First-principles data

An O atom (bonded to 2 Si at 1.62 Å with an angle of 149°; 5.3 Å into the amorphous SiO2 from the interface) in a stack of SiO2/Si(001) system with nitrogen incorporation was studied in hybrid DFT (HSE06) (remark: one small model of the interface), where its ground-state intrinsic atomic orbital charge q_IAO of O equals -0.92 e.